InAl$_{4}$P$_{5}$ [R3m]
functional: r2SCAN+D4
electron band mass: 0.34 m₀

CaSr$_{3}$S$_{4}$ [P4/mmm]
functional: GLLB-SC
remark: doubtful
electron band mass: 0.46 m₀

SrGeSeO$_{6}$ [P312]
functional: r2SCAN meta-GGA
electron band mass: 0.57 m₀

As$_{3}$BiKRb$_{3}$Sr$_{4}$ [I4mm]
functional: optPBE-vdW
electron band mass: 0.20 m₀

K$_{2}$YBiSe$_{3}$S [Pm]
functional: DFT (PBEsol)
remark: doubtful
electron band mass: 0.33 m₀

Zn$_{2}$Cd$_{2}$SSe$_{2}$Te [P1]
functional: r2SCAN meta-GGA
electron band mass: 0.12 m₀

Cd$_{3}$Zn$_{3}$SeTe$_{5}$ [P3m1]
functional: MGGAC
electron band mass: 0.23 m₀

Hf4ZrS6Se4 [P3m1]
functional: r2SCAN+D3(BJ)
electron band mass: 0.66 m₀

MgSc$_{2}$HfO$_{6}$ [R3]
functional: vdW-DF-C09
remark: doubtful
electron band mass: 2.21 m₀

Mg2CdZnTe4 [R3m]
functional: mBJ
electron band mass: 0.19 m₀

Cd$_{2}$SiGePAs$_{3}$ [P1]
functional: r2SCAN meta-GGA
electron band mass: 0.07 m₀

SrCaAuP [F-43m]
functional: BEEF-vdW
electron band mass: 0.17 m₀

CaZnP [C2/m]
functional: MS-PBEl
electron band mass: 0.39 m₀

Li$_{2}$TlAsI$_{6}$ [R-3]
functional: optB88-vdW
electron band mass: 0.56 m₀

Zn$_{2}$SiO$_{4}$ [I-42m]
functional: DFT (PBEsol)
electron band mass: 0.35 m₀

AuAlS2 [C2/c]
functional: DFT (PBEsol)
electron band mass: 0.24 m₀